Calculated properties

| Compound | System | Method | Remark | Result |
|---|---|---|---|---|
| dissociation of adsorbed CH₃CHCH into adsorbed CH₃CCH and H on Ru(101̄5) | - | optB88-vdW//rev-vdW-DF2 | not checked against measurements | reaction energy with each species adsorbed separately -0.69 eV |
| reaction Mo((CH3)3CN)(N(CH3)2)* → Mo((CH3)3CN)* + N(CH3)2* on Mo(110) | - | optB88-vdW//rev-vdW-DF2 | this method puts whole depositions too far uphill; a bond is so stretched that an adsorbate may be little more than its pieces; a ligand is bound by another atom than usual | reaction energy with each species adsorbed separately -0.11 eV |
| methylated a-SiO₂ slab modeling SiOCH, bearing 2.8 Si-CH₃ groups and 1.4 OH groups per nm² | reaction [C2H3O2]* + Ru(dmpd)2 → dmpd* + [C2H3O2]Ru(dmpd) (Ru(dmpd)2 = bis(2,4-dimethylpentadienyl)ruthenium) at a full inhibitor layer of acetic acid (bound by AcOH + OH* → C2H3O2* + H2O; 0.7 per nm²), lateral cell area: 1.45 nm² | ωB97M-V//r²SCAN+rVV10 | not checked against measurements; one patch of a glass that a learned potential made; the by-product is still bonded; the slab may have a lower form | E_rxn (isolated reactants to intermediate, byproduct retained) 1.18 eV |
| the reaction SiH3CH3* → SiH2CH3* + H* on Si-terminated tetragonal MoSi2(112) precovered with 14.5 F per nm² | 1.24 nm² cell | r²SCAN+rVV10//rev-vdW-DF2 | not checked against measurements; the surface itself rearranges; the layer has a lower arrangement that the search missed; may include a further rebuilding of the surface | reaction energy with each species adsorbed separately -0.10 eV |
| OH-terminated amorphous TiO₂ (4.1 OH nm⁻²) | reaction O-H* + Hf(MeCp)2Me(OMe) → O-Hf(MeCp)2(OMe)* + CH4 (Hf(MeCp)2Me(OMe) = methoxo(methyl)bis(methylcyclopentadienyl)hafnium), lateral cell area: 1.46 nm² | rev-vdW-DF2//r²SCAN+rVV10 | not checked against measurements; one patch of a glass that a learned potential made | energy of the adsorbed products relative to the separated reactants -2.91 eV; ΔEr for non-interacting reactants going to non-interacting products -2.64 eV; gaseous product desorption energy 0.27 eV |
| amorphous Hf2Si2O5N2 | reaction Si-O + H2O → Si-OH + H-O of one molecule with one Si-O bond, at one 1.7 Å bond picked as typical, with the attacked Si bonded to 3 O and 1 N, and the leaving O to 2 Si and 1 Hf at angles of 121° and 127° to the bond | PBE0-D3(BJ) on r²SCAN+rVV10 geometries | the same calculation in r2SCAN+rVV10 missed its lab check on reaction energies; a learned potential made the glass; other bonds change too; the search is unsure in glasses with a metal | energy change on reaction, starting from the free gas and the gas-free glass (negative when favoured) 0.68 eV |
| surface reaction Al(N(CH₃)₂)2(ads) + CuI(ads) → Al(N(CH₃)₂)2I(ads) + Cu(ads) on θ-CuAl₂(001) with Al termination | - | rev-vdW-DF2 | this method puts whole depositions too far uphill; the surface itself rearranges | reaction energy with each species adsorbed separately -0.11 eV |
| the reaction SiFCH3* → CH3* + SiF* on Si-terminated tetragonal WSi2(112) | - | rev-vdW-DF2 | not checked against measurements; the surface itself rearranges | reaction energy with each species adsorbed separately -0.08 eV |
| the reaction SiF2I2* → SiF2I* + I* on Ru/Si-terminated CsCl-type RuSi(110) | - | r²SCAN+rVV10//rev-vdW-DF2 | not checked against measurements; an adsorbed state has a lower form, perhaps behind a barrier | reaction energy with each species adsorbed separately -1.94 eV |
| bare amorphous HfO2 | reaction Hf(NMe2)4 → Hf(NMe2)3* + NMe2* (dissociative adsorption), 1.19 nm² cell | r²SCAN+rVV10 | not checked against measurements; one patch of a glass that a learned potential made | reaction energy ΔEr with respect to the isolated reactants -3.15 eV; reaction energy (from the separated reactants to the product, at the best site found) -4.52 eV |
| β-Si₃N₄(0001), bare | reaction Hf(NMe2)3* → Hf(NMe2)2* + NMe2* (further dissociation; following Hf(NMe2)4 → Hf(NMe2)3* + NMe2*; the grafted Hf is bonded to one N of the surface), 1.50 nm² slab cell | HSE06-D3(BJ)//r²SCAN+rVV10 | not checked against measurements; other bonds change too; the initial surface has a lower form | reaction energy (ΔE_rxn) 0.72 eV |
| bimolecular surface reaction of RhCl(PF₃)₂ and AlH₃ adsorbates to Rh(PF₃)₂ and AlH₃Cl adsorbates on the (111) face of rhodium | - | RPBE//rev-vdW-DF2 | this method puts whole depositions too far uphill | reaction energy with each species adsorbed separately -1.19 eV |
| dissociation of adsorbed SiHBr into adsorbed SiH and Br on W(110) | - | optB88-vdW//rev-vdW-DF2 | not checked against measurements | reaction energy with each species adsorbed separately -1.02 eV |
| otherwise Cl-passivated Si(001)-2×1 surface | reaction SiH2(g) → SiH2* (addition to dangling bonds; the Si atom bridges the two sites) at the two atoms of one dimer (bare Si and bare Si), 2.36 nm² slab cell | HSE06-D3(BJ)//r²SCAN+rVV10 with a ωB97M-V cluster correction | not checked against measurements; a structure isn't fully relaxed | energy of reaction, from isolated reactants to product -3.57 eV |
| the reaction NH* + O* → OH* + N* on Ni-terminated δ-Ni2Si(100) (axes b < a < c) | - | rev-vdW-DF2 | not checked against measurements | reaction energy with each species adsorbed separately 0.43 eV |
| reaction AlH2(acac)* → AlH(acac)* + H* on Al/Sc-terminated Al3Sc(111) | acac: acetylacetonate | r²SCAN+rVV10//rev-vdW-DF2 | this method puts whole depositions too far uphill | reaction energy with each species adsorbed separately -0.33 eV |
| reaction C6H6* → cyclo[CCHCHCHCHCH]* + H* on Si-terminated TiSi(210) (axes b < c < a) | - | RPBE//rev-vdW-DF2 | not checked against measurements | reaction energy with each species adsorbed separately 0.58 eV |
| reaction Al(EtCp)Cl2* → Al(EtCp)Cl* + Cl* on Al-terminated RuAl(100) | - | r²SCAN+rVV10//rev-vdW-DF2 | this method puts whole depositions too far uphill | reaction energy with each species adsorbed separately 0.35 eV |
| dissociation of SiBrCl* into SiCl* and Br* on the Si-terminated HfSi(210) surface (lattice parameters b < c < a) | - | r²SCAN+rVV10//rev-vdW-DF2 | not checked against measurements | reaction energy with each species adsorbed separately -0.25 eV |
| H-passivated GaN(0001) (2×2) surface with N adatoms | reaction Ga(CH3)3(g) + H* → Ga(CH3)2* + CH4(g) (exchange with a surface group; the molecule's C atom bonds to the surface group's H atom, and the rest of the molecule stays on the surface) at a surface N adatom, 1.05 nm² slab cell | rev-vdW-DF2//r²SCAN+rVV10 | not checked against measurements | energy change on going from the separated reactants to the separated products -0.84 eV; energy of the adsorbed products relative to the separated reactants, before desorption -1.06 eV; ΔE_des of the gaseous product 0.21 eV |
| Al(111) with 0.9 Cl per nm² on its terrace | etch step *AlCl2 + *Cl → AlCl3(g) (the Al is an adatom, and takes Cl from the terrace), 1.10 nm² cell | rev-vdW-DF2//r²SCAN+rVV10 | not checked against measurements | ΔE_rxn (to separated products) 0.96 eV; surface reaction energy before product desorption -0.26 eV; energy change on desorption of the gaseous product 1.22 eV |
| the reaction CH3I* → CH3* + I* on Si-terminated NiSi2(111) | - | r²SCAN+rVV10//rev-vdW-DF2 | not checked against measurements | reaction energy with each species adsorbed separately -2.18 eV |
| the reaction Ti(CH3)Cl3* → TiCl3* + CH3* on Si-terminated C49-TiSi2(021) (axes a < c < b) | - | r²SCAN+rVV10//rev-vdW-DF2 | this method puts whole depositions too far uphill; the surface itself rearranges | reaction energy with each species adsorbed separately -2.16 eV |
| the reaction CH3C(CH3)NCCHN* → CH3C(CH2)NCCHN* + H* on Co/Si-terminated CoSi(100) | - | optB88-vdW//rev-vdW-DF2 | not checked against measurements | reaction energy with each species adsorbed separately 0.13 eV |